Formula & Space group & Functional & Remark & Magnetic moment [μB/atom] \\
\hline
LiAl(SO4)2 & P3 & r²SCAN & - & 0.0 \\
Fe$_4$BeSi$_5$ & C2/m, no. 12 & r²SCAN & - & 0.0 \\
BaGe$_2$P$_2$ & I4$_1$/amd, no. 141 & r²SCAN & - & 0.0 \\
MgBe$_2$P$_2$ & P$\bar{3}$m1, no. 164 & r2SCANh & - & 0.0 \\
Rb$_2$Sr(O$_2$)$_2$ & Ibam, no. 72 & r²SCAN & - & 0.0 \\
RbBrCl & I4/mmm, no. 139 & r2SCAN+rVV10 & - & 0.0 \\
Pb2SeCl2 & P-3m1 & r2SCAN+rVV10 & - & 0.0 \\
(AsH$_2$Cl)(PH$_2$Cl) & P1, no. 1 & r2SCAN+D4 & - & 0.0 \\
Ac3HfAs5 & P-62m & r²SCAN & - & 0.0 \\
TlCa$_2$SbTe$_4$ & R3m, no. 160 & r²SCAN & - & 0.0 \\
CaUF$_6$ & P2$_1$/m, no. 11 & r2SCAN+U & the magnetic order is undecided & 0.0 \\
KCuF$_4$ & Pnma, no. 62 & r2SCAN+rVV10 & - & 0.0 \\